formula  space group  case  functional  remark  result
BaCu2P2  P4/nmm  -1.5% biaxial strain in the (001) plane  GGA-PBEsol  -  volume 17.2 Å³/atom
tetragonal In3Au2P5  P4/mmm, no. 123  -  MS1  doubtful  refractive index at 589 nm 2.568; extinction coefficient at 193 nm 2.171